DFT results

We ran DFT-HSE06 on CuZr₄Hf [No. 123] and found that its E_form is 0.00 eV/atom.

When SnB₂Se₄ [No. 97] is calculated with DFT-r2SCAN, the E_form is -0.21 eV/atom.

When MgPt2In [I4/mmm] is calculated with DFT (LDA), the E_form is -0.71 eV/atom.

We ran WC on CuRu₃Ti₄ [No. 47] (remark: doubtful: it includes the strain energy of another functional's geometry) and found that its E_form is -0.56 eV/atom.

We ran r2SCAN+rVV10 on Hf2ZrSe4Te2 [P3m1] and found that its E_form is -1.36 eV/atom.

When Ti2GaSb3 [P-4m2] is calculated with AM05 (remark: doubtful: it includes the strain energy of another functional's geometry), the E_form is -0.45 eV/atom.

We ran r2SCAN+D4 on Al8P7As [R3m] (remark: doubtful: it includes the strain energy of another functional's geometry) and found that its E_form is -0.72 eV/atom.

We ran LAK on Cu₂NiBa [No. 160] (remark: doubtful: it includes the strain energy of another functional's geometry) and found that its E_form is 0.04 eV/atom.

We ran WC on Nb₂W₂Si₃Ge [No. 6] (remark: doubtful: it includes the strain energy of another functional's geometry) and found that its E_form is -0.19 eV/atom.

When Al₄InP₂As₃ [No. 160] is calculated with DFT (LDA) (remark: doubtful: it includes the strain energy of another functional's geometry), the E_form is -0.43 eV/atom.

We ran DFT-HSE06 on Cu₆AgPt [No. 123] and found that its E_form is -0.08 eV/atom.

We ran DFT-r2SCAN on Ru₃Nb [No. 25] and found that its E_form is -0.08 eV/atom.

We ran DFT (LDA) on RbSbO₂ [No. 15] (remark: doubtful: it relaxed to a cell whose proportions differ from the given one's by over 8%) and found that its E_form is -1.58 eV/atom.

We ran BEEF-vdW on Sc₈Se₇S₅ [No. 5] (remark: doubtful: it includes the strain energy of another functional's geometry) and found that its E_form is -1.82 eV/atom.

When In2ZnSiTe4 [I-42m] is calculated with AM05+SOC (remark: doubtful: it includes the strain energy of another functional's geometry), the E_form is -0.16 eV/atom.

When HfTiZr₄N₆ [No. 156] is calculated with DFT-r2SCAN, the E_form is -1.92 eV/atom.